First-principles data

- VNbO4 (I41/a): DFT-PBEsol volume 10 Å³ per atom
- K3BAs2 (C2/c), (110) surface, 12.6 Å film: HISS computed smallest direct gap 2.102 eV
- Zn2CoTi3 (P4/mmm), nickel replacing cobalt, 1/4 substitution: PBEsol+DMFT largest lasting moment of a d shell in the paramagnet 0.471 μB, largest instantaneous moment of a d shell 1.756 μB
- AlAu2Zr (P63/mmc): PET-OMat-S (machine-learned potential) lowest optical phonon at the zone centre (negative if imaginary) 55.27 cm⁻¹